With DFT-r2SCAN, we obtain for the calcium vanadium oxide CaV2O6 (space group Pbcn, no. 60) a crystal density of 3.89 g/cm³, a signed distance to the hull of all other phases (positive above) of 10 meV per atom and an atomization energy per atom of 5.97 eV atom⁻¹.